Computed values

compound	symmetry	system	method	remark	result
CH2C(O)CHCCHC adsorbed on Ir(111)	-	-	r2SCAN+rVV10//rev-vdW-DF2	the same calculation in rev-vdW-DF2 missed its lab check	formation energy (against CH4(g), H2O(g) and H2(g)) 6.36 eV
wz-AlN:Zn,Ti with 8.33% Zn and 8.33% Ti as percentages of all cation sites	-	(0001)-oriented film at -1% biaxial strain, single Al₄₀Zn₄Ti₄N₄₈ special quasirandom structure, monodomain	GGA-PBEsol	not checked against measurements	piezoelectric constant e33 1.59 C/m²; piezoelectric constant e31 -0.68 C/m²; piezoelectric constant e15 -0.36 C/m²; piezoelectric constant e31,f of a clamped film -1.25 C/m²
amorphous Si3N4 with 4.3 NH2 and 4.3 NH per nm²	-	surface N atom (bonded to H and Si, and to C of the adsorbate; 0.3 Å below the adsorbate-free surface's top heavy atom) beside reacted RuCpEt(CO)2 (inserted into a surface Si-N bond), coverage 0.86 per nm²	HSE06 ΔSCF on r2SCAN+rVV10 geometries	its lab check passed, but had no case like this; one small patch, and a learned potential made the glass; the surface is metastable, as it has a lower form; other products may be lower	core-level N 1s binding energy (from the vacuum level of the adsorbate-free surface, calibrated to one measured line) 402.61 eV; core-level N 1s binding-energy shift (relative to the substrate's own line) 1.54 eV
SiIOH* → SiOH* + I* step on ruthenium/silicon-terminated CsCl-type RuSi(110)	-	-	optB88-vdW//rev-vdW-DF2	not checked against measurements	reaction energy (each species adsorbed separately) -0.32 eV
t-phase (P42/nmc) HfO₂ with Al dopants on 6.25% of cation sites and both compensating (1.56%) and uncompensated (1.56%) vacancies on the O sublattice	-	0 GPa, Hf₃₀Al₂O₆₂ quasirandom supercell, single configuration	GGA-PBEsol	the same calculation in r2SCAN+rVV10 missed its lab check; the tetragonal cell is distorted, and is tetragonal only on average	energy relative to the polar Pca21 phase 29.7 meV per formula unit
MgO	Fm-3m	P on Mg's site, charge +1, no free-carrier scattering	HSE06 (partly with r2SCAN force constants) + T-matrix and Boltzmann transport	the same calculation in r2SCAN missed its lab check on dopants that give free carriers; the defect's scattering is probably a little low	threshold defect concentration (lowering the lattice thermal conductivity at 300 K by 10%) 2.6e+19 cm⁻³; threshold defect concentration (lowering the lattice thermal conductivity at 300 K by 50%) 4.2e+20 cm⁻³
aqueous equilibrium [MnCl3(H2O)2]⁻ + Cl⁻ ⇌ [MnCl4]²⁻ + 2 H2O	-	-	r2SCAN-D4/SMD//B3LYP-D4 with no outer waters	the same calculation in ωB97M-V/SMD missed its lab check; the method's mean absolute error on like measurements is 8.8 log units	log10 of the binding constant at 25 °C 6.3
alpha-quartz SiO2	P3221	Al on Si's site next to interstitial Cu, charge +1, spin 1/2, about C1 symmetry, nucleus: O with 2 Si at 1.63 to 1.66 Å, 2.4 Å from the atom with the most spin	HSE	-	isotropic ¹⁷O hyperfine coupling a -9.40 MHz; axial ¹⁷O hyperfine coupling b (A∥ = a + 2b) -3.54 MHz; quadrupole coupling eQVzz/h of ¹⁷O -4.91 MHz; field-gradient asymmetry η 0.59; net spin on the atom (in its Voronoi cell) 0.016 electrons; net s spin on the atom (in its PAW sphere) 0.001 electrons